Calculated properties

ωB97M-V//ωB97X-D3(BJ) run on Cl atom loss from gaseous SFCl to form SF (remark: not checked against measurements) finished: ΔE_diss(0 K) = 2.85 eV
r²SCAN-D4//ωB97X-D3(BJ) run on gaseous TaCl(OEt)⁻, triplet, anion of: chloro(ethoxo)tantalum (remark: the singlet is spin-contaminated, so the true gap is probably about twice this; a ground state's spin is unsure) finished: singlet energy relative to the triplet (without ZPE) = -0.10 eV
rev-vdW-DF2//r²SCAN+rVV10 run on initially unpassivated rhodium (100) surface with oxygen adsorbed to an areal density of 27.9 atoms/nm², reaction 1/2 O2(g) → O(surface), 1.15 nm² slab cell (remark: r2SCAN+rVV10 missed its lab check; a rebuilt layer, which a real surface needn't reach) finished: coverage-averaged reaction energy, 0 → this coverage = -1.43 eV, avg. reaction energy, initial coverage 20.9 nm⁻², final coverage as stated = -1.44 eV
r²SCAN on r²SCAN+rVV10 geometries run on freestanding 6-cation-layer (001) slab cleaved from bulk C2/m β-Ga2O3, Miller indices referred to a 12.2 × 3.0 × 5.8 Å cell, 2×1 surface cell, 2 H2O adsorbed per 37 Å² cell on each surface (remark: the same calculation in r2SCAN+rVV10 missed its lab check) finished: E_surf (mean of both faces, relative to the crystal and free H2O at 0 K) = -0.20 J/m², mean H2O uptake energy per molecule, relative to the adsorbate-free film (negative if downhill) = -2.106 eV
HSE06 run on GaAl7N8 (Cm, no. 8), W at the Ga position, chemically ordered alloy, elemental reservoirs (Δμi = 0 for all species) (remark: a hybrid suits this metal reservoir poorly; not checked against measurements) finished: E_form at the VBM (q = -1) = 9.36 eV, E_form at the VBM (q = -2) = 14.32 eV
RPBE-D3//r²SCAN+rVV10 run on HfCl4 adsorbed on the clean α-Al2O3(0001) surface, molecularly adsorbed at 0.73 per nm² (remark: not checked against measurements; at best metastable, as a reacted form is lower in r2SCAN+rVV10) finished: adsorption energy (negative if bound) = -3.69 eV
RPBE at r²SCAN's lattice run on β-silicon nitride, C–P defect pair (C_Si–P_Si), charge +1, Cs symmetry, local vibrational mode: the 3rd highest of 5 finished: harmonic frequency = 1201 cm^-1
scalar-relativistic PBE0 run on an isolated pair of neutral Li and Mn atoms, lowest electronic state found, relative to the separate atoms (remark: not checked against measurements) finished: interaction energy ΔE_int at 0.7 Å = 65.64 eV, interaction energy ΔE_int at 0.8 Å = 39.98 eV, interaction energy ΔE_int at 0.9 Å = 24.73 eV, interaction energy ΔE_int at 1 Å = 15.91 eV, interaction energy ΔE_int at 1.1 Å = 10.90 eV, interaction energy ΔE_int at 1.2 Å = 8.055 eV